First-principles data

## Ga3B2P5 in Imm2
HISS results
m<sub>e</sub>*: 0.31 m0